DFT results

When the reaction GeCl2(g) + Cl* → GeCl3* (insertion in a surface bond) at a surface Ge atom next to Si on chlorine-terminated Si(001)-2×1 surface (2.36 nm² supercell) is calculated with transition-state theory on HSE06-D3(BJ)//r2SCAN+rVV10 with a CCSD(T) cluster correction (remark: not checked against measurements), the log10 of the rate of crossing the barrier in s⁻¹ (from the gas at 1 Torr, per free site, 400 °C) is -2.8, the log10 of the rate of crossing the barrier in s⁻¹ (from the gas at 1 Torr, per free site, 600 °C) is -1.9, the log10 of the rate of crossing the barrier in s⁻¹ (from the gas at 1 Torr, per free site, 800 °C) is -1.3, the log10 of the rate of crossing the barrier in s⁻¹ (from the gas at 1 Torr, per free site, 1000 °C) is -0.8, the log10 of the rate constant of crossing the barrier in s⁻¹ (from the adsorbed state, 400 °C) is 5.5 and the log10 of the rate constant of crossing the barrier in s⁻¹ (from the adsorbed state, 600 °C) is 6.9. We ran LAK on r2SCAN geometries on an In atom (neighbours O at 2.04, 2.11, 2.20 and 2.27 Å; nearest metal In at 3.09 Å; 2.08 Å from the defect) with the most spin in its sphere at an O vacancy (charge +1; the missing O was bonded to 3 In; nearest metals In at 2.1 Å, In at 2.2 Å, In at 2.3 Å, Zn at 2.9 Å and Ga at 3.4 Å) in melt-quenched amorphous InGaZnO4 (quench rate 3 K/ps) (remark: not checked against measurements; a learned potential made the glass; the isotropic part lacks core polarization; this form is never the stable one in HSE06) and found that its isotropic ¹¹⁵In hyperfine coupling is 2513 MHz, its principal ¹¹⁵In hyperfine value (smallest in size) is 2454 MHz, its principal ¹¹⁵In hyperfine value (middle in size) is 2458 MHz and its principal ¹¹⁵In hyperfine value (largest in size) is 2627 MHz. When an O atom (bonded to 3 In and 1 Zn at 2.02 to 2.24 Å) in amorphous mixed oxide of indium, gallium and zinc in the atomic proportions 5:1:3 (quenched, defect-free, sample ID 4) is calculated with r2SCAN (remark: such values missed their lab check; a learned potential made the glass), the quadrupole coupling C_Q of ¹⁷O is 1.38 MHz and the field-gradient asymmetry η is 0.85. We ran r2SCAN on O interstitial near the amorphous HfO2/amorphous InGaZn4O7 interface (1.2 Å inside a-HfO2 from interface 1, coordinated by 2 O (q = +2) or by 2 Hf and 1 Zn (q = -2)) (remark: one site in one model; shallow levels aren't counted; includes a wider rearrangement of the stack; the defect moves or rebonds away from this site; its depth differs with its charge) and found that its stable charge with the Fermi level at the VBM of amorphous InGaZn4O7 is 2 e and its stable charge with the Fermi level at the CBM of amorphous InGaZn4O7 is -2 e. When gas-phase SrBr2 fragmenting into SrBr and atomic bromine is calculated with CCSD(T)//ωB97X-D3(BJ) (remark: not checked against measurements), the bond dissociation energy at 0 K is 4.28 eV. When gaseous GaMe2(OH2)⁺ (singlet, cation of: aquadimethylgallium) is calculated with ωB97X-D3(BJ), the zero-point energy is 2.657 eV. We ran ωB97M(2)//PBE0-D3(BJ) on the gas-phase reaction BiMe2(NMe2) → BiMe2 + NMe2 (remark: not checked against measurements) and found that its bond dissociation enthalpy at 298 K is 189.0 kJ/mol. When cyclo[CH(O)CH2CH2CHCHCH]* + O* → cyclo[CH(O)CH2CHCHCHCH]* + OH* on Mo(110) is calculated with r2SCAN+rVV10//rev-vdW-DF2 (remark: not checked against measurements), the reaction energy (each species adsorbed separately) is 0.49 eV. When Zr on Si's site in 3C-SiC (F-43m) (neutral) is calculated with HSE06 (remark: from a small supercell, whose images affect the defect strongly), the distance from Zr to C (the 4 nearest C) is 2.09 Å and the stretching force constant between Zr and C (the 4 nearest C) is 14.5 eV/Å². When a single Co adatom on Co(0001) with Ge in a quarter of its top layer is calculated with RPBE (remark: the same calculation in r2SCAN+rVV10 missed its lab check on metal adatoms; the added element's arrangement is assumed), the adsorption energy from the free atom (negative if bound) is -2.971 eV. When the reaction of [Ru(H2O)6]²⁺ with C3H3N2⁻ in water to give [Ru(C3H4N2)(OH)(H2O)4]⁺ and H2O (ligand, in any protonation state: pyrazole) is calculated with PBE0-D3(BJ)/SMD//B3LYP-D4 with no outer waters (remark: the same calculation in ωB97M-V/SMD missed its lab check; the method's mean absolute error on like measurements is 8.8 log units), the log10 of the binding constant at 25 °C is 21.2. When the gas-phase dissociative ionization e⁻ + Ir(MeCp) → Ir + MeCp⁺ + 2 e⁻ is calculated with B2GP-PLYP-D3(BJ)//ωB97X-D3(BJ) (remark: not checked against measurements; includes a large, rough spin-orbit shift; a ground state's spin is unsure), the thermochemical threshold energy at 0 K is 10.93 eV. We ran r2SCAN on GaAs (F-43m) (in biaxial tension in (100), equal strains in the plane, free along its normal) and found that its stiffness of the softest long-wavelength acoustic wave (at 18% biaxial strain) is 5.5 GPa. We ran r2SCAN ΔSCF on r2SCAN+rVV10 geometries on a Si atom (in H6NSi2; bonded to 3 H and N; one of 2 alike) of reacted trisilylamine (split into SiH3 (on O) and H6NSi2 (on Hf)) on clean (-111) face of HfO2 in the monoclinic phase (surface coverage 0.76 nm⁻²) (remark: not checked against measurements; other products may be lower) and found that its core-level Si 2p3/2 binding-energy shift (relative to Si bonded to 3 H and N in gaseous SiH3(NSi2H6)) is -1.16 eV, its initial-state part of the Si 2p3/2 shift (relative to Si bonded to 3 H and N in gaseous SiH3(NSi2H6)) is 0.19 eV and its final-state (screening) part of the Si 2p3/2 shift (relative to Si bonded to 3 H and N in gaseous SiH3(NSi2H6)) is -1.35 eV. We ran PBE0-D3(BJ)//ωB97X-D3(BJ) on the gas-phase dipolar dissociation e⁻ + Ir(OAc) → Ir⁺ + OAc⁻ + e⁻ (remark: not checked against measurements; a ground state's spin is unsure) and found that its thermochemical threshold energy at 0 K is 8.76 eV. We ran CCSD(T)//ωB97X-D3(BJ) on the gas-phase ligand-exchange reaction WF6 + AlCl3 → WClF5 + AlCl2F (remark: not checked against measurements) and found that its reaction enthalpy at 298 K is 10.7 kJ/mol. We ran r2SCAN on F on O's site next to Sn on Si's site in α-quartz SiO2 (P3221) (charge +1) and found that its Bader charge of O (one atom 5.9 Å from the defect's centre) is -1.61 e. We ran transition-state theory on rev-vdW-DF2//r2SCAN+rVV10 on the reaction [C2H3O2]* + HfCp2Cl2 → Cl* + [C2H3O2]Hf(C5H5)2Cl (HfCp2Cl2 = dichlorobis(cyclopentadienyl)hafnium) at a full inhibitor layer of acetic acid (bound by AcOH + NH2* → C2H3O2* + NH3; 4.3 per nm²) on amorphous Si3N4 with 4.3 NH2 and 4.3 NH per 100 Å² of surface (at a gas pressure of 10 Pa, in a 1.16 nm² simulation cell) (remark: not checked against measurements; from a constrained structure, not a true saddle; its edge-sharing tetrahedra may be unusually reactive; one patch of a glass that a learned potential made; the slab has a lower form; with estimated vibrations) and found that its log10 of the net rate per site in s⁻¹, ignoring competing reactions (150 °C) is -22.8, its log10 of the net rate per site in s⁻¹, ignoring competing reactions (250 °C) is -18.9 and its log10 of the net rate per site in s⁻¹, ignoring competing reactions (350 °C) is -16.3. When Cu4InMg (F-43m) ((111)-oriented single crystal, current direction [10-1], completely diffuse boundary scattering at the surfaces) is calculated with r2SCAN + a Boltzmann size-effect model (remark: not checked against measurements; its bulk resistivity comes from a calculation that missed its lab check), the square-wire resistivity at 295 K (5 nm wide) is 23.0 μΩ cm, the square-wire resistivity at 295 K (10 nm wide) is 16.1 μΩ cm and the square-wire resistivity at 295 K (20 nm wide) is 12.5 μΩ cm. When the PHF⁺ + H + 2e⁻ channel in electron ionization of gaseous PH2F is calculated with B2GP-PLYP-D3(BJ)//ωB97X-D3(BJ) (remark: not checked against measurements), the thermochemical threshold energy at 0 K is 12.58 eV. When amorphous-phase PdSi (quenched from the melt) is calculated with LDA on PBEsol geometries (remark: a learned potential made the glass), the density of states at the Fermi level is 0.34 states/(eV atom) and the energy above the Pnma crystal is 0.198 eV/atom. When a Ge vacancy near the SiO2/Si0.75Ge0.25(001) interface (Si0.75Ge0.25 strained to Si) (distance into Si0.75Ge0.25 from interface 1: 7.7 Å, first coordination shell of 1 Ge and 3 Si) is calculated with HSE06 (remark: one site in one model), the net spin moment (charge state -2) is 0.00 μB and the shortest distance across the vacancy, Si-Si (charge state -2) is 2.61 Å. We ran r2SCAN on a vacancy on the aluminum sublattice (V_Al) in corundum (aluminum oxide) (N↑ − N↓ equivalent to 2 μB at q = +1 and 3 μB at q = 0, higher-lying local minimum at q = 0) (remark: the spin is unsure; a lower electronic state was found; one vibration describes it poorly; one charge would lose its carrier to a band; such values missed their lab check) and found that its effective phonon energy (charge +1, along the +1/0 configuration coordinate) is 85 meV, its Huang Rhys factor (charge 0, from the geometry of charge +1) is 83, its effective phonon energy (charge 0, along the +1/0 configuration coordinate) is 49 meV and its emission width at 0 K (electron capture at charge +1) is 1.27 eV. When the Ca–Cs pair (neutral atoms, isolated) (unrestricted formalism, lowest electronic state obtained) is calculated with scalar-relativistic r2SCAN, the net number of unpaired spins (1.3 Å apart) is 3, the net number of unpaired spins (1.4 Å apart) is 3, the net number of unpaired spins (1.5 Å apart) is 1, the net number of unpaired spins (1.6 Å apart) is 1, the net number of unpaired spins (1.8 Å apart) is 1 and the net number of unpaired spins (2 Å apart) is 1. When wurtzite AlN with La on 8.33% of the cation sites ((0001) film at +3% biaxial strain, one quasi-random Al44La4N48 cell) is calculated with r2SCAN+rVV10 (remark: this method missed its lab check), the electromechanical coupling kt² is 14.1 %. When a Si atom (bonded to 2 F, and to Co and Si of the surface) of intact adsorbed SiF2 on bare CoSi2(111), ending in a Si-Co-Si trilayer (coverage 0.91 per nm²) is calculated with r2SCAN on r2SCAN+rVV10 geometries, the Bader charge of Si (ground state) is 1.85 e, the Bader charge of Si (with the core hole, counting its charge) is 1.25 e and the adsorbate's gain of Bader electrons with the core hole (which overstates the charge transfer) is 1.43. We ran ωB97X-D3(BJ) on gaseous Al(iPr)Cl (name: chloro(isopropyl)aluminium) and found that its Hirshfeld charge on the Al atom is 0.38 e, its Hirshfeld charge on the isopropyl ligand is -0.14 e, its Hirshfeld charge on the Cl atom is -0.23 e, its Hirshfeld spin population on the Al atom is 0.74, its Hirshfeld spin population on the isopropyl ligand is 0.19 and its Hirshfeld spin population on the Cl atom is 0.07. We ran r2SCAN-D4//ωB97X-D3(BJ) on the gas-phase dissociative electron attachment e⁻ + SiCl3(Me-amd) → SiCl2(Me-amd)⁻ (rearranged) + Cl (Me-amd: N,N'-dimethylacetamidinato) (remark: not checked against measurements) and found that its thermochemical threshold energy at 0 K is 2.56 eV. We ran rev-vdW-DF2 on adsorbed SiCl2SiCl3 on Si-terminated TaSi2(10-12) and found that its net Bader charge on the adsorbate is -0.49 e, its work function change on adsorption (one adsorbate per 1.53 nm²) is 0.39 eV and its highest harmonic wavenumber of the adsorbate is 566 cm-1. We ran HSE06 + transition-state theory with a kT/h prefactor on V_N near the Al2O3/Al0.25Ga0.75N(0001) interface (6.1 Å into the Al0.25Ga0.75N from interface 2, the N face, (000-1), of Al0.25Ga0.75N against Al2O3, total charge +2, reaction: H in the N vacancy → the vacancy + H on a nearby anion) (remark: one path at one site in one model; not checked against measurements) and found that its log10 of the zero-point-corrected forward rate per second (at 125 °C) is -15.9 and its log10 of the zero-point-corrected forward rate per second (at 400 °C) is -3.9. We ran r2SCAN+rVV10 on the reaction WCl4* → WCl3* + Cl* (further dissociation; following WCl5 → WCl4* + Cl*; the grafted W is bonded to four W of the surface) on unpassivated W(110) surface (1.13 nm² surface cell) (remark: not checked against measurements; other bonds change too) and found that its reverse barrier is 1.58 eV. We ran r2SCAN+rVV10 on the etch step *RuO3 + *O → RuO4(g) (the Ru is an adatom, and takes O from the terrace) on Ru(0001) + 1.0 O nm⁻² (terrace) (1.01 nm² surface cell) (remark: the saddle may be that of another motion) and found that its zero-point correction to the activation barrier is -0.06 eV.